rearranged form of bare monoclinic HfO2(001), then modified (O replaced by 2 F: 8.5 per nm²), recoil ejection of HfF from the surface, kick along the outward normal to the group HfF as a whole, which has 1 Hf-O and 5 Hf-F bonds to the surface and whose Hf lies 1.57 Å below the highest atom, 1.06 nm² cell at 0 K, one trajectory after a recoil of 6.349 eV, the departing fragment being the kicked atoms with any ligands that hung on them, less any that have broken away by r2SCAN molecular dynamics (remark: may be off, as the trajectory didn't conserve energy well) → sum of the atomic-sphere magnetic moments of the departing fragment at 310.56 fs 0.00 Bohr magnetons, sum of the atomic-sphere magnetic moments of the departing fragment at 391.56 fs 0.00 Bohr magnetons
bare rutile GeO2(110), ordered monolayer of the phosphonic acid C8H19O3P (R-PO(OH)2 → RPO3H* + H*, R = octyl, H* on a surface anion), 2.8 molecules per nm², 1 per cell by rev-vdW-DF2 (remark: not checked against measurements; sensitive to the slab's thickness) → reaction energy per molecule relative to the uncoated surface and gas-phase molecules (negative = favorable) -3.53 eV, SAM formation energy per area vs the unfunctionalized surface and gas-phase precursor (favorable when negative) -9.9 eV/nm²
the reactant complex of the gas-phase protolysis HfF4 + PH3 → Hf(PH2)F3 + HF, singlet by ωB97X-D3(BJ) → entropy difference ΔS vs. free reactants (298 K, 1 bar) -126.3 J/(mol K), q_Hirshfeld (first reactant fragment) -0.26 e
amorphous 5:1:6 indium-gallium-zinc oxide, In atom (neighbours O at 2.06, 2.08, 2.11 and 2.26 Å; nearest metal In at 2.97 Å; 1.98 Å from the defect) at an O vacancy holding one H (charge 0; as H on metal; the missing O was bonded to 2 In and 2 Zn; nearest metals Zn at 1.9 Å, In at 2.0 Å, In at 2.0 Å, Zn at 2.3 Å and Zn at 3.1 Å) by LAK on r2SCAN geometries (remark: not checked against measurements; a learned potential made the glass; it may ionize in a larger cell; the isotropic part lacks core polarization; this form is never the stable one in HSE06) → isotropic ¹¹⁵In HFCC 240 MHz, principal ¹¹⁵In hyperfine coupling constant of least magnitude 223 MHz, second-strongest principal hyperfine coupling to the indium-115 nucleus 225 MHz, principal hyperfine parameter Aii of ¹¹⁵In (largest in magnitude) 272 MHz
amorphous In-Ga-Zn oxide (In:Ga:Zn = 1:4:1), O atom (neighbours Ga at 1.86 Å (which has 4 O), Ga at 1.94 Å (4 O), Zn at 2.07 Å (5 O), In at 2.35 Å (6 O); 3.4 Å from the defect) at an O vacancy holding one H (charge -1; as H on metal; the missing O was bonded to 1 In and 2 Ga; nearest metals In at 1.8 Å, Ga at 1.8 Å, Ga at 2.4 Å, Ga at 3.2 Å and Ga at 3.3 Å) by HSE06 ΔSCF on r2SCAN geometries (remark: not checked against measurements; a learned potential made the glass; metals trap two of the electrons, and in HSE06 such forms are almost never as stable as charge +1; without the cell's charged background, about 0.2 eV higher per unit of positive charge) → O 1s XPS binding energy shift vs. the mean over O atoms in the defect-free film -0.05 eV
gaseous Ni(allyl), name: (allyl)nickel by binary-encounter-Bethe (BEB) theory on Hartree-Fock orbitals with an ωB97M-V threshold (remark: not checked against measurements; its ionization threshold is unsure) → total electron impact ionisation cross-section at 8 eV 0.194 Å², total electron impact ionisation cross-section at 10 eV 0.722 Å², total electron impact ionisation cross-section at 12 eV 1.24 Å², total electron impact ionisation cross-section at 15 eV 2.32 Å²
Si(100)-(2×1), with one H on each dimer atom, C atom (in C3H8N; bonded to 3 H and N) of the adsorbed product of the step Si-H* + Hf(NEtMe)4 → Si-NEtMe* + HfH(NEtMe)3, coverage 0.85 per nm² by r2SCAN ΔSCF on r2SCAN+rVV10 geometries (remark: not checked against measurements; the product may have lower forms) → C 1s core-level shift (CLS) vs. C bonded to 3 H and N in gas-phase TEMAH, averaged over 4 such atoms -0.57 eV, ΔEIS(C 1s) relative to C bonded to 3 H and N in gaseous Hf(NEtMe)4, averaged over 4 such atoms 0.58 eV, ΔEFS for C 1s relative to C bonded to 3 H and N in gaseous Hf(NEtMe)4, mean of 4 such atoms -1.15 eV
Pt on Si's site with added H near the interface of SiO2 on Si0.75Ge0.25(001) strained to Si, 3.4 Å deep in Si0.75Ge0.25, measured from interface 1 by DFT (r2SCAN) (remark: one site in one model; shallow levels aren't counted) → stable charge state q at EF = EV (Si0.75Ge0.25) 0.00 e, charge state with the lowest formation energy for EF at the CBM of Si0.75Ge0.25 -1 e